First-principles data

the aqueous cleavage of the Si-Si bond of SiH2(SiH3)-SiH3 (a cluster model of silicon) by HF2⁻, 4 further explicit waters, etchant at 1 mol/L, associative path by ωB97M-V/C-PCM//B3LYP-D4 (remark: this method missed its lab check) => Δ‡G at 25 °C (greatest increase from the reactants or any preceding local minimum) 108.8 kJ/mol, log10 k (Eyring, per bond, k in s⁻¹, 25 °C, 1 M etchant) -6.3
aqueous cleavage of the Ge-Ge bond of GeH-Ge at a corner of a ten-atom cage cut from germanium and capped with H, as on a (111) face (a cluster model of germanium) by F⁻, 3 additional explicit water molecules, 1 M etchant, direct pathway without adduct formation by LC-ωPBE-D3(BJ)/SMD//B3LYP-D4 (remark: this method missed its lab check; ωB97M-V's barriers for Ge and SiGe are far above those from measured etch rates) => Δ‡G at 25 °C (greatest increase from the reactants or any preceding local minimum) 177.6 kJ/mol, log10 k (Eyring, per bond, k in s⁻¹, 25 °C, 1 M etchant) -18.3